{"compound": "one In atom on free-standing monolayer 1H-WSe2 with two neighbouring empty Se columns", "method": "r2SCAN+rVV10", "remark": "this method missed its lab check", "binding energy (at its deepest site, against the free atom, positive if bound) [eV]": 2.56, "energy relative to bulk In (at its deepest site) [eV]": 0.08, "energy relative to an adatom on the pristine sheet (at its deepest site) [eV]": -1.74}
{"compound": "isolated Ru atom on substrate-free single-layer h-BN with a 21.8° misorientation tilt boundary of pentagons and heptagons having homonuclear B-B bonds", "method": "r2SCAN+rVV10", "remark": "this method missed its lab check", "binding energy (at its deepest site, against the free atom, positive if bound) [eV]": 1.90, "energy relative to the free atom (at the transition state for passing through) [eV]": 0.65, "energy relative to bulk Ru (at its deepest site) [eV]": 4.77, "energy relative to bulk Ru (at the transition state for passing through) [eV]": 7.32, "energy relative to an adatom on the pristine sheet (at its deepest site) [eV]": -1.02, "energy relative to an adatom on the pristine sheet (at the transition state for passing through) [eV]": 1.54}
{"compound": "one Pd atom on free-standing pristine monolayer h-BN, at 4% biaxial tension", "method": "RPBE on r2SCAN+rVV10 geometries", "remark": "the same calculation in r2SCAN+rVV10 missed its lab check", "binding energy (at its deepest site, against the free atom, positive if bound) [eV]": 0.67, "energy relative to the free atom (at the transition state for passing through) [eV]": 5.61}
{"compound": "cubic copper", "space_group": "Fm-3m, #225", "system": "Mg_Cu–F_Cu defect pair, 108-site supercell, pair separation 1.90 Å, lattice-site separation 2.53 Å, 4 common host neighbors", "method": "r2SCAN meta-GGA", "remark": "this method missed its lab check on indium's pairs in Cu and Ag", "binding energy (positive if they attract) [eV]": 0.751}
{"compound": "one Ta atom on free-standing monolayer h-BN with a 21.8° tilt boundary of pentagons and heptagons, with B-B bonds", "method": "rev-vdW-DF2 on r2SCAN+rVV10 geometries", "remark": "the same calculation in r2SCAN+rVV10 missed its lab check", "binding energy (at its deepest site, against the free atom, positive if bound) [eV]": 1.99, "energy relative to the free atom (at the transition state for passing through) [eV]": 0.07, "energy relative to an adatom on the pristine sheet (at its deepest site) [eV]": -1.32, "energy relative to an adatom on the pristine sheet (at the transition state for passing through) [eV]": 0.73}
{"compound": "one Co atom on free-standing pristine monolayer 1H-NbS2", "method": "RPBE on rev-vdW-DF2 geometries", "remark": "the same calculation in r2SCAN+rVV10 missed its lab check", "binding energy (at its deepest site, against the free atom, positive if bound) [eV]": 3.69, "energy relative to the free atom (at the transition state for passing through) [eV]": -1.54}
{"compound": "one Sn atom on free-standing graphene with a single C vacancy whose 3 rim atoms are replaced by N", "method": "r2SCAN+rVV10", "remark": "this method missed its lab check", "binding energy (at its deepest site, against the free atom, positive if bound) [eV]": 4.57, "energy relative to the free atom (at the transition state for passing through) [eV]": 0.85, "energy relative to bulk Sn (at its deepest site) [eV]": -1.18, "energy relative to bulk Sn (at the transition state for passing through) [eV]": 4.24, "energy relative to an adatom on the pristine sheet (at its deepest site) [eV]": -4.10, "energy relative to an adatom on the pristine sheet (at the transition state for passing through) [eV]": 1.31}
{"compound": "Pd single atom on free-standing 1H-phase MoS2 monolayer with one Nb dopant occupying one Mo site", "method": "r2SCAN+rVV10", "remark": "this method missed its lab check", "binding energy (at its deepest site, against the free atom, positive if bound) [eV]": 3.04, "energy relative to the free atom (at the transition state for passing through) [eV]": 2.09, "energy relative to bulk Pd (at its deepest site) [eV]": 1.40, "energy relative to bulk Pd (at the transition state for passing through) [eV]": 6.53, "energy relative to an adatom on the pristine sheet (at its deepest site) [eV]": -0.39, "energy relative to an adatom on the pristine sheet (at the transition state for passing through) [eV]": 4.74}
{"compound": "single Cs adatom on a free-standing pristine 1H-WS2 monolayer", "method": "RPBE on r2SCAN+rVV10 geometries", "remark": "the same calculation in r2SCAN+rVV10 missed its lab check", "binding energy (at its deepest site, against the free atom, positive if bound) [eV]": 0.91, "energy relative to the free atom (at the transition state for passing through) [eV]": 14.64}
{"compound": "single K atom on freestanding 1H-phase MoTe2 monolayer with two Te vacancies on opposite faces at nearest sites", "method": "r2SCAN+rVV10", "remark": "this method missed its lab check", "binding energy (at its deepest site, against the free atom, positive if bound) [eV]": 2.49, "energy relative to bulk K (at its deepest site) [eV]": -1.57, "energy relative to an adatom on the pristine sheet (at its deepest site) [eV]": -0.98}
{"compound": "one Ru atom on free-standing graphene with a divacancy whose 4 rim atoms are alternately substituted by N and O", "method": "r2SCAN+rVV10", "remark": "this method missed its lab check", "binding energy (at its deepest site, against the free atom, positive if bound) [eV]": 3.80, "energy relative to bulk Ru (at its deepest site) [eV]": 2.87, "energy relative to an adatom on the pristine sheet (at its deepest site) [eV]": -2.37}
{"compound": "one cobalt atom on an unsupported 1H-WSe2 monolayer with two neighbouring columns of selenium removed", "method": "r2SCAN+rVV10", "remark": "this method missed its lab check", "binding energy (at its deepest site, against the free atom, positive if bound) [eV]": 4.07, "energy relative to the free atom (at the transition state for passing through) [eV]": -3.25, "energy relative to bulk Co (at its deepest site) [eV]": 0.82, "energy relative to bulk Co (at the transition state for passing through) [eV]": 1.65, "energy relative to an adatom on the pristine sheet (at its deepest site) [eV]": -2.36, "energy relative to an adatom on the pristine sheet (at the transition state for passing through) [eV]": -1.53}